Computed values

## AuAg5Zn6 (100) surface [C2/m], 20.3 Å thick layer
DFT-HSE06 results
remark: doubtful: the k-mesh, or the interpolation on it, may be too coarse
work function: 4.60 eV

## BaRhCu2 (11-20) surface [R-3m], 8.5 Å thick layer
DFT-PBEsol results
work function: 3.44 eV

## WO2 (110) surface [Fm-3m], 13.8 Å thick layer
DFT-HSE06 results
work function: 4.32 eV
lab value: WO2 (P21/c): work function 4.95 eV

## Mg3LaY2Ir3 (010) surface [Amm2], 6.3 Å thick layer
DFT-r2SCAN results
work function: 3.18 eV

## α″-Fe8N (101) surface, 8.3 Å thick layer
DFT-PBEsol results
work function: 4.96 eV

## Mn3Ni (100) surface [I4/mmm], 3.5 Å thick layer
HISS results
work function: 3.61 eV

## LiInF3 (110) surface [P-1], 8.8 Å thick layer
optB86b-vdW results
work function: 5.38 eV

## Ta2Nb2Ru (110) surface [I4/mmm], 4.5 Å thick layer
DFT-HSE06 results
work function: 4.54 eV